Calculated properties

According to r²SCAN+rVV10, the band of the Al-C stretch of CH3 bonded to Al (mixed with the antisymmetric Al-O stretch of O bonded to two Al and C; one mode per cell) at the reacting site after the step O-SiMe3* + [AlMe2(OiPr)]2 → O-Al2Me3(OiPr)2* + SiMe4 (earlier: SiMe3(NMe2) binds at O-H and loses NMe2 as HNMe2) on α-cristobalite SiO2(101) with 4.9 single silanols per nm² (1.6 nm² cell) (remark: not checked against measurements; the product may have lower forms; less sure, as it couples to atoms that were held) has an IR band intensity per simulation cell (electric field along the surface normal) of 0.6 km/mol.